{"formula": "4H-CSi", "case": "lanthanum atom occupying a silicon lattice site (La_Si), on the 2a site with 4 C neighbours at a mean 1.88 Å", "xc": "r²SCAN", "remark": "this charge state isn't settled", "Bader charge on La for defect charge state q = +1 [e]": 1.67}